DFT results

[HSE06 hybrid DFT] Cs2TiF2Br4 (C2/m): calculated E_g (direct) = 2.760 eV, median optical transition energy = 9.346 eV
[HSE06 hybrid DFT] Al₂GaInBAs₅ (Cm, #8): calculated E_g (direct) = 1.179 eV, directional harmonic mean hole mass ⟨1/m_h*⟩⁻¹ = 0.353 m0